mBEEF gives HfSeH2 (R3m) a volume per atom of 11.8 A^3/atom.

r2SCAN meta-GGA gives orthorhombic Ge3Pb3Si2 (Pmm2) a density of 6.519 g/cm³, an average nearest-neighbor distance of 2.583 angstrom, a unit-cell edge length a of 4.173 angstrom, a b of 4.333 angstrom, a unit-cell parameter c of 12.62 angstrom and an average distance from the Pb site to its 4 nearest neighbors of 2.781 angstrom.